Q: What does r2SCAN meta-GGA give for the recoil ejection of As from the surface of bare In0.5Ga0.5As(110) (kick 25° from the outward normal at a random open azimuth to the As atom, which has 2 As-In and 1 As-Ga bonds to the surface and is outermost, 1.46 nm² cell at 0 K) (remark: not checked against measurements)?
A: The frozen-atom removal energy (to take neutral As far away with every atom frozen) is 5.22 eV.

Task: estimate the r2SCAN on r2SCAN+rVV10 geometries result for a C atom (in C4H10AlO; bonded to 3 H and Al) of the adsorbed product of the step O-H* + AlMe2(OiPr) → O-AlMe(OiPr)* + CH4 on La2O3(0001) (hexagonal, hydroxylated, 10.0 OH/nm²) (coverage 0.83 per nm²) (remark: one of several forms of this termination; the surface is metastable, as it has a lower form; the product may have lower forms; a little less sure, as it converged slowly).
Answer: Bader charge of C (with the core hole, counting its charge) -1.34 e and adsorbate's gain of Bader electrons with the core hole (which overstates the charge transfer) 0.12

Q: What does r2SCAN on HSE06 geometries give for a lutetium substitutional on hafnium (Lu_Hf) in monoclinic HfO2 (charge 0, spin 1/2, about C1 symmetry) (remark: a lower, rearranged state exists)?
A: The net spin on all the Hf atoms is -0.04 electrons, the net spin on all the Lu atoms is 0.01 electrons and the net spin on all the O atoms is 1.03 electrons.

Q: What does TASK give for interstitial oxygen near the interface of SiO2 on Si3N4 (5.8 Å into the amorphous SiO2 from interface 1, bonded to 1 O + 1 Si at charge 0, bonded to 2 Si at charge -2) (remark: one site in one model; the defect moves or rebonds away from this site; its depth differs with its charge; the same calculation in HSE06 missed its lab check)?
A: The effective correlation energy U (charge -1) is -1.27 eV.

Q: What does r2SCAN ΔSCF on HSE06 geometries give for a Zr atom (bonded to 6 O at 2.03 to 2.49 Å and 1 N at 2.06 Å; bonded to the added N; 1.4 Å into the orthorhombic Hf0.5Zr0.5O2 from the interface) at an O vacancy with added N (charge -1; 0.3 Å into the orthorhombic Hf0.5Zr0.5O2 from the interface) in a stack of orthorhombic Hf0.5Zr0.5O2(100) on amorphous SiO2 (remark: atoms' shifts narrowly missed their lab check; one small model of the interface; the alloy is an ordered stand-in)?
A: The core-level Zr 3d binding-energy shift (relative to the mean line inside the orthorhombic Hf0.5Zr0.5O2 without the defect) is -0.56 eV.

Q: What does r2SCAN meta-GGA give for tetragonal SiO2 (P4_12_12) (α-cristobalite structure, in tension along [100], other stresses relaxed)?
A: The distance between the Si-O neighbours that the load stretches most (at 15% tensile strain) is 1.642 Å, the distance between the Si-O neighbours that the load stretches most (at 17.5% tensile strain) is 1.654 Å, the distance between the Si-O neighbours that the load stretches most (at 20% tensile strain) is 1.669 Å, the distance between the Si-O neighbours that the load stretches most (at 22.5% tensile strain) is 1.684 Å, the distance between the Si-O neighbours that the load stretches most (at 25% tensile strain) is 1.701 Å and the distance between the Si-O neighbours that the load stretches most (at 27.5% tensile strain) is 1.717 Å.

Task: estimate the PBEsol on HSE06 geometries result for the hafnium–phosphorus complex (Hf_Si–P_Si) in beta-Si3N4 (P6_3/m) (charge 0, spin 1/2, about C1 symmetry, nucleus: Si with 4 N at 1.72 to 1.78 Å, 2.88 Å from the atom with the most spin) (remark: this charge is never the stable one).
Answer: net spin on the atom (in its Voronoi cell) 0.140 electrons

Q: What does HSE06 on r2SCAN geometries give for an O atom (bonded to 3 Ga; to 4 Ga without the defect; 3.40 Å from the defect) at interstitial H (charge -1; as H on metal; nearest metals In at 1.7 Å, In at 2.3 Å, Ga at 3.0 Å, In at 3.1 Å and Ga at 3.1 Å) in a-In-Ga-O (cation ratio In:Ga = 1:2) (remark: such values missed their lab check; a learned potential made the glass; usually not the lowest form at this charge)?
A: The quadrupole coupling C_Q of ¹⁷O is 3.39 MHz.

Q: What does r2SCAN meta-GGA give for CdTe (F-43m) (in uniaxial strain normal to (111), lateral lattice held) (remark: on a k-mesh that may miss the band edges)?
A: The calculated band gap (at 13.5% tensile strain) is 0.67 eV, the calculated band gap (at 15% tensile strain) is 0.72 eV and the calculated band gap (at 18% tensile strain) is 0.92 eV.

Task: estimate the r2SCAN on r2SCAN+rVV10 geometries result for a surface Ti atom (bonded to 8 Si, and to Cl and Mo of the adsorbate; level with the adsorbate-free surface's top heavy atom; one of 2 alike) beside reacted MoCl5 (split into Cl3Mo (on Si and Ti) and 2 × Cl (on Ti)) on bare, unpassivated (001) surface of the C54 polymorph of TiSi2 (coverage 0.64 per nm²) (remark: the thin slab distorts; the surface is metastable, as it has a lower form; may be in another magnetic state; other products may be lower; may include a change of magnetic state).
Answer: Bader charge of Ti (with the core hole, counting its charge) 0.97 e and local spin moment of Ti (with the core hole) -2.00 μB

Q: What does r2SCAN on r2SCAN+rVV10 geometries give for intact adsorbed ZrCp(NMe2)3 on bare Cu(111) (coverage 0.67 per nm²)?
A: The work function with the adsorbate is 3.38 eV.

Q: What does HSE06 hybrid DFT give for La on Zr's site next to N on O's site in HfZrO4 (Pc) (polar orthorhombic phase, Hf and Zr in alternate (001) planes, charge +1, spin 1/2, on the O site with 2 Hf and 2 Zr at a mean 2.19 Å, about C1 symmetry, nucleus: Hf with 7 O at 1.99 to 2.45 Å and 1 N at 2.14 Å, 2.14 Å from the atom with the most spin) (remark: the isotropic part lacks core polarization)?
A: The principal ¹⁷⁷Hf hyperfine value (smallest in size) is -16.6 MHz, the principal ¹⁷⁷Hf hyperfine value (middle in size) is -17.2 MHz and the principal ¹⁷⁷Hf hyperfine value (largest in size) is -18.2 MHz.

Task: estimate the r2SCAN+rVV10//rev-vdW-DF2 result for AlH(CH3)2* dissociation to AlH(CH3)* and CH3* on Al–Ir-terminated IrAl(110) with an adlayer of 3.9 Al atoms nm⁻² (1.02 nm² cell) (remark: the same calculation in rev-vdW-DF2 missed its lab check on clean surfaces' barriers; an adsorbed state may be short-lived; the saddle is mainly another motion than the bond's breaking).
Answer: reverse activation barrier from the separately adsorbed products 1.94 eV

Task: estimate the RPBE//r2SCAN+rVV10 result for the reaction Ga* + 3 F* + 2 Hdmae(g) → Ga vacancy + GaF(dmae)2(g) + 2 HF(g) (dmae = 2-dimethylaminoethoxide) at a top Ga atom (originally bonded to 5 F) on GaF3(01-12) at its fivefold site (2.01 nm² cell) (remark: r2SCAN+rVV10 missed its lab check on which materials etch).
Answer: overall reaction energy per atom removed 1.85 eV

Task: estimate the r2SCAN meta-GGA result for oxygen vacancy with incorporated sulfur near the interface between amorphous HfO2 and the amorphous InGaZnO4 beneath it (0.0 Å into the amorphous HfO2 from interface 1) (remark: one site in one model; includes a wider rearrangement of the stack; a lower structure may be missing; the defect moves or rebonds away from this site; not checked against measurements).
Answer: passivation reaction energy (negative if exothermic) exchanging atoms with orthorhombic S8 (Fermi level at mid-gap of amorphous InGaZnO4) -2.23 eV and passivation reaction energy (negative if exothermic) from H2S, releasing H2 (Fermi level at mid-gap of amorphous InGaZnO4) -1.95 eV

Q: What does r2SCAN-D4/SMD//B3LYP-D4 give for Si-Si scission by OH⁻(aq) (Si model cluster: SiH(SiH3)F-SiH3) (3 further explicit waters, etchant at 1 mol/L, associative path) (remark: this method missed its lab check)?
A: The Gibbs energy barrier at 25 °C (largest rise from the reactants or any minimum reached first) is 26.3 kJ/mol and the log10 of the Eyring rate per bond in s⁻¹ (25 °C, 1 mol/L of etchant) is 8.2.

Task: estimate the ωB97M-V//ωB97X-D3(BJ) result for the gas-phase dissociative ionization e⁻ + Nb(O)H(OiPr)2 → NbO(OiPr)2 + H⁺ + 2 e⁻ (remark: not checked against measurements).
Answer: thermochemical threshold energy at 0 K 16.61 eV

Q: What does PBEsol ΔSCF on r2SCAN+rVV10 geometries give for a C atom (in C2H6Ga; bonded to 3 H and Ga) of the adsorbed product of the step GaMe3 → GaMe2* + Me* on bare W(110) (coverage 0.88 per nm²) (remark: its lab check passed, but had no case like this; the product may have lower forms)?
A: The core-level C 1s binding energy (from the Fermi level, calibrated to one measured line) is 283.53 eV.

Q: What does rev-vdW-DF2 give for Si3H8 on silicon-terminated tetragonal MoSi2(112) with a pre-existing (CH3)3CN coverage of 2.4 per nm² (1.65 nm² cell) (remark: this method missed its lab check on clean surfaces)?
A: The adsorption energy (negative if bound) is -0.41 eV.

Task: estimate the HSE06 (partly with r2SCAN force constants) + T-matrix result for an arsenic interstitial (As_i) in wurtzite BeO (P6_3mc) (charge +3) (remark: not checked against measurements; the defect's scattering is probably a little low; a charged defect's resonance can depend on the cell's size).
Answer: lowest resonant phonon-scattering frequency (sharp or broad, from the scattering phase shifts) 4.5 THz

Q: What does r2SCAN + one-dimensional multiphonon theory with HSE06 coupling give for the zinc–vacancy complex (Zn_Ga–V_Ga) in hexagonal GaN (net spin 0 μB at charge 0 and 1 μB at charge -1, in a metastable form at charge -1) (remark: the same atoms are lower as another defect; a lower electronic state was found; other routes probably dominate; such values missed their lab check badly, and real capture can be far faster)?
A: The direct multiphonon capture cross-section at 300 K (hole capture at charge -1) is 3.7e-17 cm².

Q: What does DD-r2SCAN give for a silver substitutional on gallium (Ag_Ga) in zinc-blende GaP (F-43m) (net spin 2 μB at charge 0 and 1 μB at charge -1) (remark: the spin is unsure; such values missed their lab check)?
A: The vertical emission energy if radiative (electron capture at charge 0) is 1.71 eV, the vertical photoionization energy (electron release from charge -1) is 1.95 eV, the vertical emission energy if radiative (hole capture at charge -1) is 0.41 eV and the vertical photoionization energy (hole release from charge 0) is 0.64 eV.

Task: estimate the optB86b-vdW result for a bilayer of α-In2Se3-type Al2Te3 (fourfold side up) on α-In2Se3-type Al2Te3 (fourfold side down) midway between AbBcA BcAaB and AbBcA CaBbC stacking (sites lettered from the bottom, anions in capitals) (remark: not checked against measurements; sensitive to the choice of valence shells).
Answer: energy relative to AbBcA BcAaB stacking 29.50 meV per unit cell and interlayer spacing between the facing atomic planes 3.525 Å

Q: What does rev-vdW-DF2//r2SCAN+rVV10 give for the ligand transfer O* + CCl4 → O-CCl3* + Cl*, which hands Cl to a top W atom (originally bonded to 5 O) on clean (001) facet of m-WO3 (1.08 nm² cell) (remark: not checked against measurements; the saddle may be that of another motion)?
A: The activation barrier (from the adsorbed state) is 1.18 eV, the transition-state energy (relative to the separated reactants) is 0.77 eV, the reverse barrier is 1.37 eV and the overall barrier (largest rise from any state to a later one) is 1.18 eV.

Q: What does r2SCAN+rVV10 + harmonic transition-state theory on rescaled r2SCAN geometries and vibrations give for N_i migration in tetragonal RuO2 (P4_2/mnm) (at rest N takes a site of O and pushes that atom out) (remark: not checked against measurements; run without spin, though r2SCAN would give the crystal moments; most of the impurity would be trapped at vacancies, so a measured diffusivity would be lower)?
A: The log10 of the diffusivity in m²/s (100 °C) is -24.8, the log10 of the diffusivity in m²/s (400 °C) is -16.6, the log10 of the diffusivity in m²/s (800 °C) is -12.8, the activation energy of diffusion (Arrhenius slope at 400 °C) is 1.36 eV and the log10 of the diffusion prefactor D0 in m²/s (400 °C) is -6.5.

Task: estimate the HSE06 hybrid DFT result for a ruthenium interstitial (Ru_i) in antiferroelectric ZrPbO3 (with the pure elements as reservoirs) (remark: a lower state may be missing; an unsure finite-size correction; a hybrid suits this metal reservoir poorly; not checked against measurements).
Answer: formation energy with Fermi level at valence band top (charge +5) -5.39 eV

Task: estimate the r2SCAN meta-GGA result for an O atom (bonded to 2 In and 2 Zn; to 1 In and 2 Zn without the defect; 3.95 Å from the defect) at an O vacancy (charge 0; the missing O was bonded to 2 In and 1 Zn; nearest metals In at 1.9 Å, Zn at 2.3 Å, Zn at 2.6 Å, In at 2.7 Å and Zn at 3.2 Å) in amorphous In-Ga-Zn oxide (In:Ga:Zn = 2:1:2) (remark: not checked against measurements; a learned potential made the glass; it may ionize in a larger cell; with the core hole its sign may differ).
Answer: initial-state O 1s binding-energy shift (relative to its element's mean in the defect-free film) -0.32 eV and initial-state O 1s binding-energy shift (relative to the same atom without the defect) 0.18 eV

Q: What does r2SCAN meta-GGA give for an O atom (bonded to 2 Ga and 2 Zn at 1.88 to 2.29 Å) in a-Ga-Zn-O (cation ratio Ga:Zn = 1:5) (defect-free, quenched sample 6) (remark: such values missed their lab check; a learned potential made the glass)?
A: The quadrupole coupling C_Q of ¹⁷O is 3.10 MHz and the field-gradient asymmetry η is 0.71.

Task: estimate the PBE0-D3(BJ)/SMD//B3LYP-D4 result for the Zr-O bond-breaking step in the wet etch of Zr(OH)3-OSi(OH)3 (cluster model of Zr silicate) by aqueous HF with H3O⁺ (3 further explicit waters, etchant at 1 mol/L, its parts already together, a path on which the metal first binds the new group) (remark: this method missed its lab check; includes the metal's uptake of water; the metal may hold too few waters; forms with a further bridge, which can be much lower, were left out).
Answer: Gibbs energy of the second transition state relative to the separated reactants (3 H transfers, 25 °C) -70.8 kJ/mol and Gibbs energy of the third transition state relative to the separated reactants (Zr-O breaks, 25 °C) -44.2 kJ/mol

Q: What does HSE06 hybrid DFT give for substitutional C on an O site with added H near the amorphous SiO2/amorphous InGaZnO4 interface (2.5 Å into the amorphous InGaZnO4 from interface 2) (remark: one site in one model)?
A: The net spin moment (charge state +4) is 1 μB and the largest Hirshfeld spin of one atom, on C (charge state +4) is 0.24 μB.

Task: estimate the HSE06 (partly with r2SCAN force constants) + T-matrix and Boltzmann transport result for a fluorine interstitial (F_i) in zinc-blende AlAs (charge -1, no free-carrier scattering, 1e20 defects/cm³) (remark: the same calculation in r2SCAN missed its lab check on dopants that give free carriers; the defect's scattering is probably a little low).
Answer: mean phonon-defect scattering rate from the force-constant change alone (0.5 THz) 0.016 ns⁻¹, mean phonon-defect scattering rate from the force-constant change alone (1 THz) 0.29 ns⁻¹, mean phonon-defect scattering rate from the force-constant change alone (1.5 THz) 1.9 ns⁻¹, mean phonon-defect scattering rate from the force-constant change alone (2 THz) 12 ns⁻¹, mean phonon-defect scattering rate from the force-constant change alone (3 THz) 62 ns⁻¹ and mean phonon-defect scattering rate from the force-constant change alone (4 THz) 46 ns⁻¹

Q: What does HISS give for an In dangling bond (backed by two P and one O) near the interface of Al2O3 on In-terminated InP(001) (0.5 Å into the InP from interface 1, the upper cation-terminated (001) face of InP against Al2O3, total charge +1, reaction: In-H → bare In + H in a nearby bond) (remark: one path at one site in one model; the bonds that change differ from those named; not checked against measurements)?
A: The reverse barrier is 0.76 eV.